non-crystalline InGaZnO4 formed by cooling at 270 kelvin per picosecond, O atom (neighbours Ga at 1.77 Å (which has 4 O), Ga at 1.86 Å (4 O), In at 2.10 Å (5 O); 3.3 Å from the defect) at an O vacancy (charge +2; the missing O was bonded to 1 In and 2 Ga; nearest metals Ga at 2.1 Å, In at 2.2 Å, Ga at 2.4 Å, Zn at 3.0 Å and Ga at 3.0 Å); HSE06 ΔSCF on r2SCAN geometries (remark: not checked against measurements; a learned potential made the glass; includes a lasting rearrangement of the glass; without the cell's charged background, about 0.2 eV higher per unit of positive charge); XPS chemical shift ΔEb of the O 1s level relative to its mean in the defect-free film: 1.22 eV